- W$_3$Mo in I4/mmm, no. 139: PBEsol + spin-orbit coupling electrical resistivity at 300 K 6.1 uOhm cm